compound & space group & case & method & mean density of states in a window of roughly ±0.2 eV centred on E_F [states/eV per atom] \\
\hline
(1 0 1)-oriented Rh2AgZn3 surface & P4/mmm, No. 123 & 11.5 Å film & DFT (r2SCAN) & 0.340 \\